Computed values

- PtIn2 (Fm-3m), W substituting for In, 1 in 16: HSE06 substitutional energy 2.93 eV
- (110)-oriented Ti₂WAl surface (Fm3̄m, cubic), 8.9 Å film: AM05 density of states N(E) averaged over approximately EF ± 0.2 eV 1.019 states/eV per atom
- CaPt₃P (I4mm, tetragonal): PET-OMat-S (machine-learned potential) formation energy from the elements -0.88 eV per atom
- Mg₂GeSiN₄ (Pmn2₁, orthorhombic), Fe at the Si position (Fe_Si), 1 in 4: r2SCAN+rVV10 net μ_spin per cell 4 Bohr magnetons, max. atomic spin moment ms 3.039 Bohr magnetons